Computed values

PtCu2 in I4/mmm, (001) surface, 4.9 Å film | PET-OMat-S (machine-learned potential) | surface energy per unit area: 1.63 J/m2
(110) CaB<sub>6</sub> surface in Pm-3m, 8.8 Å thick film | DFT (r2SCAN) | surface energy per unit area: 3.14 J/m2
(11-20) TlPb surface in R-3m, 10.3 Å thick film | AM05 (remark: doubtful: it includes the strain energy of another functional's geometry) | surface energy per unit area: 0.36 J/m2
(100) AgLiS surface in Cmcm, 9.0 Å thick film | PBE+D3(BJ) (remark: doubtful: it includes the strain energy of another functional's geometry) | surface energy per unit area: 0.60 J/m2
YScInN3 in I4mm, (110) surface, 7.0 Å film | DFT (LDA) (remark: doubtful: it includes the strain energy of another functional's geometry) | surface energy per unit area: 1.16 J/m2
LiFeP in P4/nmm, (100) surface, 7.3 Å film | r²SCAN+rVV10 (remark: doubtful: it includes the strain energy of another functional's geometry) | surface energy per unit area: 1.94 J/m2
alpha-Ti in P63/mmc, (0001) surface, 18.6 Å film | EAM (force field) | surface energy per unit area: 1.28 J/m2 [experiment: Ti (P63/mmc): mean surface energy = 1.7 J/m²]
(100) Ga<sub>2</sub>AlSb<sub>3</sub> surface in Imm2, 8.8 Å thick film | DFT (LDA) (remark: doubtful: it includes the strain energy of another functional's geometry) | surface energy per unit area: 0.67 J/m2